First-principles data

- Cu2LaAsP (Cmcm, #63): r²SCAN unit-cell edge length a 5.643 angstrom, lattice constant b 11.29 angstrom, length of lattice vector c 5.610 angstrom, ρ 6.913 g/cc, average nearest-neighbor distance ⟨dNN⟩ 2.528 angstrom
- C2H5N3S3 (Cc): OFR2 electron band mass 2.91 mₑ
- ordered InSb0.2As0.8 (I4/mmm, #139), at 2 GPa: r²SCAN unit-cell edge length a 4.046 angstrom, length of lattice vector c 28.62 angstrom, ρ 7.059 g/cc, average nearest-neighbor distance ⟨dNN⟩ 2.803 angstrom, minimum distance from Sb to its nearest neighbors 2.861 angstrom, longest Sb–X distance (X = first-shell neighbor) 3.004 angstrom
- GST124 (R3m, #160), +2.4% strain along [11-20], no Poisson relaxation: HSE06 theoretical band gap 0.35 eV
- beta-nickel oxalate: r²SCAN theoretical band gap 2.40 eV
- scandium gallium aluminum nitride (Sc3Ga2Al2N7) (R3m, #160): PET-OMAD-S (machine-learned potential) wavenumber of the lowest-lying optical phonon at the Brillouin zone centre (negative if imaginary) 83.15 cm-1
- ordered Hf0.25Zr0.25Ti0.5Te2 (P2/m, #10), ε_[100] = -2.25%, uniaxial: rev-vdW-DF2 D(E) averaged from about 0.4 eV below to about 0.4 eV above EF 0.444 states/eV per atom, E_strain 3.532 meV atom⁻¹, uniaxial stress (tension positive) -1.724 GPa
- NaCl-type zinc polonide: r²SCAN enthalpy of formation -0.04 eV per atom
- MoRu5 intermetallic (Cmmm, #65): vdW-DF2 volume per atom 15.2 Å^3/atom
- sodium uranium bromide (Na2UBr6) (Fm-3m, #225): HSE06 maximum spin magnetic moment on a single atom 1.951 μB
- TiNb4 intermetallic (I4/m, #87), at 6 GPa: r²SCAN volume per atom 17.2 Å^3/atom
- RhLiZnGa intermetallic (Pm, #6), ε_[001] = +2.25%, uniaxial: r²SCAN mean transverse normal strain -0.535 %
- MnB4 (Immm), +1.2% biaxial strain in the (100) plane: PBEsol+DMFT largest paramagnetic-state d-shell local moment at long times 0.451 μB, largest instantaneous d-shell magnetic moment 1.803 μB, ratio of the quasiparticle effective mass to the band mass 1.905
- ordered FeAl1.5Ga0.5 (Fd-3m, #227), at the lattice parameters of Fe2Al3Si: HISS D(E) averaged from about 0.4 eV below to about 0.4 eV above EF 0.264 states/eV per atom
- Ga3B3As4Bi2 (P3m1, #156): r²SCAN volume per atom 20.6 Å^3/atom
- Al2CuPSe2 (I-4m2, #119): HSE06 theoretical direct band gap 2.078 eV
- MnFe3Co3Pt intermetallic (P4mm, #99): PET-OMat-S (machine-learned potential) (remark: not the ground state) volume per atom 12.2 Å^3/atom
- Al4BP5 (I-4m2, #119): PBEsol wavenumber of the lowest-lying optical phonon at the Brillouin zone centre (negative if imaginary) 95.77 cm-1
- Ti3C (Cmcm): PBEsol volume per atom 13.0 Å^3/atom
- CaAl2Sb (P4/mmm): r²SCAN ρ 3.980 g/cc, Al-site bond length averaged over the 12 nearest neighbours 3.171 angstrom
- BaSrHgGe (F-43m): SevenNet-l3i5 (machine-learned potential) volume per atom 33.0 Å^3/atom
- yttrium manganese tin silicide (YMn2SnSi) (I4mm, #107), ε_[110] = +1%, uniaxial: PBEsol net magnetization 0.00 μB/atom
- Cd3Hf9CN2 (P-3m1, #164): SevenNet-0 (machine-learned potential) isotropic shear modulus μ (Hill approximation) 49.42 GPa, modulus of elasticity (Hill average) 132.2 GPa, C11 198.2 GPa, C12 91.65 GPa, C13 116.7 GPa, C33 173.8 GPa
- Cu2YGeP (I4mm, #107), at the lattice parameters of YRu2GeP: OFR2 (remark: doubtful) D(E) averaged from about 0.2 eV below to about 0.2 eV above EF 0.396 states/eV per atom
- FeIrMnGa intermetallic (F-43m, #216): TM net magnetization 1.51 μB/atom
- cesium cadmium indium chloride (Cs4CdIn2Cl12) (R-3m, #166): PET-OMAD-S (machine-learned potential) wavenumber of the lowest-lying optical phonon at the Brillouin zone centre (negative if imaginary) 30.35 cm-1
- O3-NaCoO2 (R-3m): HSE03 theoretical direct band gap 3.928 eV
- magnesium scandium nitride (Mg2ScN) (R-3m, #166), at the lattice parameters of Mg2InN: r²SCAN isotropic shear modulus μ (Hill approximation) 28.92 GPa, modulus of elasticity (Hill average) 76.71 GPa, C11 165.4 GPa, C12 46.23 GPa, C13 33.36 GPa, C33 117.5 GPa
- Ti5Ru6 intermetallic (Immm, #71), -2% equibiaxial strain in (100): r²SCAN D(E) averaged from about 0.4 eV below to about 0.4 eV above EF 0.649 states/eV per atom, E_strain 13.52 meV atom⁻¹, average in-plane normal stress (+ tensile, − compressive) -6.969 GPa
- barium lead titanium oxide (BaPbTi2O6) (Amm2, #38), at 20 GPa: r²SCAN theoretical direct band gap 2.290 eV
- Ru2CeCP (Cmcm, #63): r²SCAN longest Ce–X distance (X = first-shell neighbor) 2.668 angstrom
- manganese tin germanide (MnSnGe) (I4mm, #107), up-up-down-down spin configuration: PBEsol net magnetization 0.00 μB/atom